C in Fd-3m, interstitial Cl, charge -1, no free-carrier scattering, 1e20 defects/cm³
functional: PBEsol (partly with r²SCAN force constants) + T-matrix and Boltzmann transport
remark: the same calculation in r2SCAN missed its lab check on dopants that give free carriers; from a small supercell, whose images affect the defect strongly
lattice thermal conductivity κL at 200 K: 1190 W/(m K)
lattice thermal conductivity κL at 400 K: 464 W/(m K)
lattice thermal conductivity κL at 600 K: 377 W/(m K)

α-aluminium oxide in R-3c, Pt substituting for Al, defects of charge +1 at 1×10²⁰ cm⁻³, no scattering by free electrons or holes, mean over crystal directions
functional: r²SCAN + T-matrix and Boltzmann transport
remark: this method missed its lab check on dopants that give free carriers; the defect's scattering is probably a little low
lattice thermal conductivity κL at 200 K: 38.6 W/(m K)
lattice thermal conductivity κL at 400 K: 19.8 W/(m K)
lattice thermal conductivity κL at 600 K: 13.9 W/(m K)

zinc-blende indium(III) arsenide, Mg substituting for In, q = -1, defect density 1×10²⁰ cm⁻³, without phonon-carrier scattering
functional: r²SCAN + T-matrix and Boltzmann transport
remark: this method missed its lab check on dopants that give free carriers; the defect's scattering is probably a little low; the change in the bonds probably reaches beyond the atoms calculated; the host's gap nearly or wholly closes in this functional
lattice thermal conductivity κL at 200 K: 25.7 W/(m K)
lattice thermal conductivity κL at 400 K: 13.2 W/(m K)
lattice thermal conductivity κL at 600 K: 8.48 W/(m K)

periclase (magnesia), As substituting for Mg, q = +1, defect density 1×10²⁰ cm⁻³, without phonon-carrier scattering
functional: PBEsol (partly with r²SCAN force constants) + T-matrix and Boltzmann transport
remark: the same calculation in r2SCAN missed its lab check on dopants that give free carriers; the defect's scattering is probably a little low
lattice thermal conductivity κL at 200 K: 62.1 W/(m K)
lattice thermal conductivity κL at 400 K: 32.4 W/(m K)
lattice thermal conductivity κL at 600 K: 21.3 W/(m K)

zinc-blende gallium antimonide in F-43m, P substituting for Sb, neutral point defects, number density 1·10²⁰ cm⁻³
functional: r²SCAN + T-matrix and Boltzmann transport
remark: this method missed its lab check
lattice thermal conductivity κL at 200 K: 37.3 W/(m K)
lattice thermal conductivity κL at 400 K: 19.9 W/(m K)
lattice thermal conductivity κL at 600 K: 13.0 W/(m K)

zinc-blende aluminum arsenide, Zr substituting for Al, q = +1, defect density 1×10²⁰ cm⁻³, without phonon-carrier scattering
functional: HSE06 (partly with r²SCAN force constants) + T-matrix and Boltzmann transport
remark: the same calculation in r2SCAN missed its lab check on dopants that give free carriers; the defect's scattering is probably a little low
lattice thermal conductivity κL at 200 K: 43.8 W/(m K)
lattice thermal conductivity κL at 400 K: 26.5 W/(m K)
lattice thermal conductivity κL at 600 K: 19.5 W/(m K)

monoclinic hafnium dioxide, F substituting for O, orientation average for 1×10²⁰ defects per cm³ of charge +1 on 3-coordinated O sites, excluding phonon scattering by free carriers
functional: PBEsol (partly with r²SCAN force constants) + T-matrix and Boltzmann transport
remark: the same calculation in r2SCAN missed its lab check on dopants that give free carriers; the defect's scattering is probably a little low; the host's anharmonic force constants fit less well than usual
lattice thermal conductivity κL at 200 K: 20.6 W/(m K)
lattice thermal conductivity κL at 400 K: 9.25 W/(m K)
lattice thermal conductivity κL at 600 K: 6.19 W/(m K)

zinc-blende boron nitride, N vacancy, q = +1, defect density 1×10²⁰ cm⁻³, without phonon-carrier scattering
functional: r²SCAN + T-matrix and Boltzmann transport
remark: this method missed its lab check on dopants that give free carriers; the defect's scattering is probably a little low; a lower structure may have been missed; this charge state may not be the stable one
lattice thermal conductivity κL at 200 K: 777 W/(m K)
lattice thermal conductivity κL at 400 K: 312 W/(m K)
lattice thermal conductivity κL at 600 K: 249 W/(m K)

zinc-blende gallium(III) arsenide in F-43m, N at an interstitial site, q = -1, defect density 1×10²⁰ cm⁻³, without phonon-carrier scattering
functional: HSE06 (partly with r²SCAN force constants) + T-matrix and Boltzmann transport
remark: the same calculation in r2SCAN missed its lab check on dopants that give free carriers; the defect's scattering is probably a little low; from a small supercell, whose images affect the defect strongly; rough, as an atom is too loosely held to be harmonic
lattice thermal conductivity κL at 200 K: 26.6 W/(m K)
lattice thermal conductivity κL at 400 K: 16.4 W/(m K)
lattice thermal conductivity κL at 600 K: 12.0 W/(m K)

β-silicon nitride, Ta substituting for Si, defects of charge +1 at 1×10²⁰ cm⁻³, no scattering by free electrons or holes, mean over crystal directions
functional: HSE06 (partly with r²SCAN force constants) + T-matrix and Boltzmann transport
remark: the same calculation in r2SCAN missed its lab check on dopants that give free carriers; the defect's scattering is probably a little low; this method makes the pure crystal's conductivity far too high
lattice thermal conductivity κL at 200 K: 73.5 W/(m K)
lattice thermal conductivity κL at 400 K: 50.4 W/(m K)
lattice thermal conductivity κL at 600 K: 38.4 W/(m K)

cubic BAs in F-43m, P on B's site, charge +2, no free-carrier scattering, 1e20 defects/cm³
functional: r²SCAN + T-matrix and Boltzmann transport
remark: this method missed its lab check on dopants that give free carriers
lattice thermal conductivity κL at 200 K: 384 W/(m K)
lattice thermal conductivity κL at 400 K: 239 W/(m K)
lattice thermal conductivity κL at 600 K: 175 W/(m K)

ZnInGaO₄ (indium gallium zinc oxide) in R3m, Sb substituting for Ga, ordered model, q = 0, defect density 1e20 cm⁻³, orientational average
functional: r²SCAN + T-matrix and Boltzmann transport
remark: this method missed its lab check; the real, disordered material conducts heat much less well; rough, as an atom is too loosely held to be harmonic
lattice thermal conductivity κL at 200 K: 20.5 W/(m K)
lattice thermal conductivity κL at 400 K: 11.1 W/(m K)
lattice thermal conductivity κL at 600 K: 7.78 W/(m K)

monoclinic ZrO2 in P21/c, vacancy on Zr's site, charge -4, no free-carrier scattering, 1e20 defects/cm³, averaged over directions
functional: PBEsol (partly with r²SCAN force constants) + T-matrix and Boltzmann transport
remark: the same calculation in r2SCAN missed its lab check on dopants that give free carriers; the defect's scattering is probably a little low; the change in the bonds probably reaches beyond the atoms calculated; the host's anharmonic force constants fit less well than usual; a lower structure may have been missed; this charge state may not be the stable one
lattice thermal conductivity κL at 200 K: 9.18 W/(m K)
lattice thermal conductivity κL at 400 K: 5.79 W/(m K)
lattice thermal conductivity κL at 600 K: 4.41 W/(m K)

4H-silicon carbide in P6₃mc, Rh substituting for Si, 4H phase, 1×10²⁰ cm⁻³ defects on Si h sites, charge state +1, without free-carrier scattering, orientationally averaged
functional: HSE06 (partly with r²SCAN force constants) + T-matrix and Boltzmann transport
remark: the same calculation in r2SCAN missed its lab check on dopants that give free carriers; the defect's scattering is probably a little low; from a small supercell, whose images affect the defect strongly
lattice thermal conductivity κL at 200 K: 278 W/(m K)
lattice thermal conductivity κL at 400 K: 137 W/(m K)
lattice thermal conductivity κL at 600 K: 95.5 W/(m K)

α-Ga2O3 in R-3c, As on O's site, charge -1, no free-carrier scattering, 1e20 defects/cm³, averaged over directions
functional: HSE06 (partly with r²SCAN force constants) + T-matrix and Boltzmann transport
remark: the same calculation in r2SCAN missed its lab check on dopants that give free carriers; the defect's scattering is probably a little low
lattice thermal conductivity κL at 200 K: 14.7 W/(m K)
lattice thermal conductivity κL at 400 K: 8.09 W/(m K)
lattice thermal conductivity κL at 600 K: 5.80 W/(m K)

bixbyite indium sesquioxide, Zr substituting for In, In site with C2 symmetry, charge state +1, free-carrier scattering neglected, defect concentration 1 × 10²⁰ cm⁻³
functional: PBEsol (partly with r²SCAN force constants) + T-matrix and Boltzmann transport
remark: the same calculation in r2SCAN missed its lab check on dopants that give free carriers; the defect's scattering is probably a little low
lattice thermal conductivity κL at 200 K: 21.3 W/(m K)
lattice thermal conductivity κL at 400 K: 9.04 W/(m K)
lattice thermal conductivity κL at 600 K: 6.00 W/(m K)

wurtzite aluminum nitride in P6₃mc, Ta substituting for Al, defects of charge +2 at 1×10²⁰ cm⁻³, no scattering by free electrons or holes, mean over crystal directions
functional: r²SCAN + T-matrix and Boltzmann transport
remark: this method missed its lab check on dopants that give free carriers; the defect's scattering is probably a little low
lattice thermal conductivity κL at 200 K: 131 W/(m K)
lattice thermal conductivity κL at 400 K: 86.8 W/(m K)
lattice thermal conductivity κL at 600 K: 65.5 W/(m K)

wurtzite gallium(III) nitride in P6₃mc, Al at an interstitial site, defects of charge +3 at 1×10²⁰ cm⁻³, no scattering by free electrons or holes, mean over crystal directions
functional: r²SCAN + T-matrix and Boltzmann transport
remark: this method missed its lab check on dopants that give free carriers; the defect's scattering is probably a little low
lattice thermal conductivity κL at 200 K: 111 W/(m K)
lattice thermal conductivity κL at 400 K: 61.2 W/(m K)
lattice thermal conductivity κL at 600 K: 45.8 W/(m K)

silicon-I, O substitutional, charge state -1, 1 unpaired electron, off-center O, resembling a vacancy-interstitial pair, phonon-carrier scattering neglected, defect concentration 1×10²⁰ cm⁻³
functional: r²SCAN + T-matrix and Boltzmann transport
remark: this method missed its lab check on dopants that give free carriers; leaves out scattering by the defect's spin or reorientation
lattice thermal conductivity κL at 200 K: 90.2 W/(m K)
lattice thermal conductivity κL at 400 K: 51.0 W/(m K)
lattice thermal conductivity κL at 600 K: 37.1 W/(m K)